[GGA-PBEsol] K2Ca2I5Br (P1): S-wave velocity of the polycrystalline material = 1.121 km s⁻¹, Debye temperature from elastic wave velocities = 108.0 K
[DFT-LDA] rhombohedral Al₃In₂As₂Sb₃ (R3m, #160): formation enthalpy = -0.20 eV/atom
[HSE] rhombohedral Al₄BP₅ (R3m, #160): V/N = 18.8 Å³ per atom
[GGA-PBEsol] monoclinic AlWO₄ (C2/m, #12), +4.5% shear strain between [100] and [010] (remark: without LO-TO splitting): highest-frequency Γ mode without LO–TO splitting = 875 cm-1
[PET-OMat-S (machine-learned potential)] In5P2As2Sb (I-4m2): bulk modulus B0 = 48 GPa
[DD-RSH-CAM] orthorhombic Cu₄K₄SeS₃ (Imm2, #44): calculated energy band gap = 2.07 eV
[OFR2] tetragonal YGe₂ (I4/mmm, #139): V/N = 22.4 Å³ per atom
[HSE] BaSbO3 (R-3): formation enthalpy = -2.01 eV/atom
[PET-MAD-S 1.6 (machine-learned potential)] cubic PbSn₇ (P4̄3m, #215): bulk modulus B0 = 37 GPa
[WC] monoclinic Ga₂AuAgSe₄ (P2/m, #10): V/N = 29.4 Å³ per atom
[r2SCAN+D3(BJ)] monoclinic V₂TiZrS₈ (C2/m, #12): formation enthalpy = -1.36 eV/atom
[r²SCAN] orthorhombic Mg₂Ge₃ (Pnnm, #58): calculated density = 4.270 g cm⁻³, ⟨dNN⟩ = 2.699 angstrom, unit-cell edge length a = 5.648 angstrom, b = 7.514 angstrom, lattice parameter c = 4.884 angstrom, mean first-shell distance at the Ge site = 2.745 angstrom
[MACE-MPA-0 (machine-learned potential)] YInSTe (R3m): bulk modulus B0 = 15 GPa
[HSE] HfZrV2Sn2 (Cmcm): formation enthalpy = -0.33 eV/atom
[GGA-PBEsol] cubic Cu₆BSn₂ (Fm3̄m, #225): lowest Γ-point phonon frequency excluding acoustic modes (imaginary reported as negative) = 59.62 cm-1
[SOGGA11] tetragonal Ag₂RhIrCa₄N₂ (I4/mmm, #139): calculated energy band gap = 0.00 eV